crystal	space group	system	theory	result	experiment
TiMo3N4	P-6m2	-	DFT-HSE06	mass density 8.37 g/cm3; decomposition energy (negative if stable) 43 meV per atom	-
Ag3Ge5P6	I-43m	-	r²SCAN+rVV10	mass density 5.28 g/cm3; decomposition energy (negative if stable) -15 meV per atom; cohesive energy of the solid 3.71 eV per atom	-
NaLi3Be2F8	Ima2	-	DFT-r2SCAN	mass density 2.62 g/cm3; decomposition energy (negative if stable) 38 meV per atom; cohesive energy of the solid 4.73 eV per atom	-
manganese aluminum germanide	Imm2	-	DFT-r2SCAN	mass density 6.02 g/cm3; decomposition energy (negative if stable) 146 meV per atom; cohesive energy of the solid 3.64 eV per atom; DOS at the Fermi level 0.29 per eV per atom	MnAlGe (tetragonal, P4/nmm): density 5.65 g/cm³
B3 silver monochloride	-	spin-paired calculation	DFT-r2SCAN	mass density 4.43 g/cm3; cohesive energy of the solid 2.66 eV per atom	AgCl (Fm-3m): cohesive energy 533.3 kJ/mol (298 K); AgCl (cerargyrite, Fm-3m): density 5.6 g/cm³
ZrMnCo2As2	I-42d	-	DFT-r2SCAN	mass density 7.38 g/cm3; decomposition energy (negative if stable) 93 meV per atom; cohesive energy of the solid 4.54 eV per atom; DOS at the Fermi level 0.41 per eV per atom	-
ZnGa2GeAs4	I-42m	-	DFT-r2SCAN	mass density 5.28 g/cm3; decomposition energy (negative if stable) 1 meV per atom; cohesive energy of the solid 3.14 eV per atom	-
K3Na2AlGe2S8	C2	-	DFT-r2SCAN	mass density 2.24 g/cm3; decomposition energy (negative if stable) 42 meV per atom; cohesive energy of the solid 3.61 eV per atom	-
Cs3In6Sb2As4	Immm	-	r²SCAN+rVV10	mass density 5.48 g/cm3; decomposition energy (negative if stable) 53 meV per atom; cohesive energy of the solid 2.83 eV per atom; DOS at the Fermi level 0.16 per eV per atom	-
BaThN4	C2	-	DFT-PBEsol	mass density 7.84 g/cm3; decomposition energy (negative if stable) 73 meV per atom; DOS at the Fermi level 0.46 per eV per atom	-
Hf2WTe2	I4/mmm	-	r²SCAN+rVV10	mass density 11.42 g/cm3; decomposition energy (negative if stable) 145 meV per atom; cohesive energy of the solid 5.88 eV per atom; DOS at the Fermi level 0.45 per eV per atom	-
Dy2MgTiO6	P21/c	-	r²SCAN+rVV10	mass density 7.36 g/cm3; decomposition energy (negative if stable) -21 meV per atom	-
Bi6TeO12	R-3	-	DFT-r2SCAN	mass density 8.79 g/cm3; decomposition energy (negative if stable) 12 meV per atom; cohesive energy of the solid 3.91 eV per atom	-
ZnGaAsS	R3m	-	r²SCAN+rVV10	mass density 4.78 g/cm3; decomposition energy (negative if stable) 36 meV per atom; cohesive energy of the solid 3.38 eV per atom	-
LiScAl2	P4/mmm	-	r²SCAN+rVV10	mass density 2.49 g/cm3; decomposition energy (negative if stable) 98 meV per atom; cohesive energy of the solid 3.63 eV per atom; DOS at the Fermi level 0.55 per eV per atom	-
Pt2ZrO6	P42/mnm	-	DFT-r2SCAN	mass density 9.18 g/cm3; decomposition energy (negative if stable) 68 meV per atom; cohesive energy of the solid 5.38 eV per atom	-
YSc2O4	Cmcm	-	DFT-r2SCAN	mass density 4.86 g/cm3; cohesive energy of the solid 7.01 eV per atom; DOS at the Fermi level 0.145 per eV per atom	-
MgGa2GeN4	Cmc21	-	DFT-r2SCAN	mass density 5.27 g/cm3; decomposition energy (negative if stable) 26 meV per atom; cohesive energy of the solid 4.47 eV per atom	-
Li3C20Cl	Cmmm	-	DFT-r2SCAN	mass density 1.76 g/cm3; decomposition energy (negative if stable) 33 meV per atom; cohesive energy of the solid 6.75 eV per atom; DOS at the Fermi level 0.16 per eV per atom	-
Li2NiCuH6	Fm-3m	-	DFT-r2SCAN	mass density 3.34 g/cm3; decomposition energy (negative if stable) 29 meV per atom; cohesive energy of the solid 2.78 eV per atom; DOS at the Fermi level 0.14 per eV per atom	-
Tb4FeCr3O12	P2/m	-	r²SCAN+rVV10	mass density 8.01 g/cm3; decomposition energy (negative if stable) 84 meV per atom	-
Cs2PtTe2	Immm	-	r²SCAN+rVV10	mass density 6.35 g/cm3; decomposition energy (negative if stable) -49 meV per atom; cohesive energy of the solid 3.52 eV per atom	-
TiRuTe	F-43m	-	r²SCAN+rVV10	mass density 8.15 g/cm3; decomposition energy (negative if stable) 42 meV per atom; cohesive energy of the solid 5.39 eV per atom	-
Y2InSbO7	Imma	-	DFT-r2SCAN	mass density 6.18 g/cm3; decomposition energy (negative if stable) -4 meV per atom; cohesive energy of the solid 5.77 eV per atom	-